rhombohedral Be$_{3}$HgTe$_{3}$S (R3m) by DFT (r2SCAN) -> bulk modulus 58 GPa
orthorhombic Ta$_{3}$MoRh$_{2}$Co$_{2}$ (Fmm2) by DFT (PBEsol) -> bulk modulus 258 GPa
rhombohedral B$_{4}$PAsSb$_{2}$ (R3m) by PET-MAD-S 1.6 (machine-learned potential) -> bulk modulus 126 GPa
cubic MnCr$_{3}$Pt$_{12}$ (Im$\bar{3}$m) by DFT (r2SCAN) -> bulk modulus 236 GPa
Mg2Cu3Ga (P63/mmc) by PET-OMat-S (machine-learned potential) -> bulk modulus 89 GPa
tetragonal CsTlSe$_{2}$ (I4/mcm) by DFT (PBEsol) -> bulk modulus 19 GPa
tetragonal CrW$_{5}$Pt$_{2}$ (P$\bar{4}$m2) by SevenNet-0 (machine-learned potential) -> bulk modulus 309 GPa
Mg2ZnCdS4 (Cm) by SevenNet-0 (machine-learned potential) -> bulk modulus 57 GPa
monoclinic Sr$_{2}$Te$_{3}$Se$_{3}$ (Cm) by PET-OMat-S (machine-learned potential) -> bulk modulus 30 GPa
monoclinic ZrS$_{3}$ (zirconium trisulfide) (P2$_{1}$/m) by PET-MAD-S 1.6+D3(BJ) (machine-learned potential) -> bulk modulus 38 GPa
cubic CuAgB$_{2}$C$_{8}$N$_{8}$ (F$\bar{4}$3m) by SevenNet-l3i5 (machine-learned potential) -> bulk modulus 49 GPa
monoclinic Hg$_{4}$Se$_{3}$S (Cm) by DFT (r2SCAN) -> bulk modulus 51 GPa
trigonal GaB$_{5}$P$_{6}$ (P3m1) by hybrid DFT (HSE06) -> bulk modulus 149 GPa
triclinic MgHgZn$_{2}$TeSe$_{3}$ (P1) by PET-MAD-S 1.6+D3(BJ) (machine-learned potential) -> bulk modulus 52 GPa
Ga2Al2S2TeSe3 (P1) by DFT (r2SCAN) -> bulk modulus 33 GPa
rhombohedral Sn$_{2}$Si$_{4}$CGe$_{5}$ (R3) by hybrid DFT (HSE06) -> bulk modulus 81 GPa
tetragonal TaTi$_{3}$Mo$_{2}$ (P4/mmm) by DFT (r2SCAN) -> bulk modulus 157 GPa
trigonal RuIrPd (P3m1) by DFT (PBEsol) -> bulk modulus 300 GPa
monoclinic Fe$_{2}$Pt$_{2}$PdNi$_{2}$ (C2/m) by MACE-MPA-0 (machine-learned potential) -> bulk modulus 194 GPa
cubic HfZrRuRh (F$\bar{4}$3m) by DFT (PBEsol) -> bulk modulus 196 GPa
monoclinic CdPbS$_{2}$ (C2/m) by PET-OMat-S (machine-learned potential) -> bulk modulus 58 GPa
orthorhombic Pd$_{8}$InGa$_{2}$ (Immm) by PET-OMAD-S (machine-learned potential) -> bulk modulus 159 GPa
monoclinic Y$_{2}$Cu$_{2}$O$_{5}$ (C2/m) by MACE-MPA-0 (machine-learned potential) -> bulk modulus 132 GPa
orthorhombic CaZnO$_{2}$ (Pnma) by rigid-ion Morse (force field) -> bulk modulus 124 GPa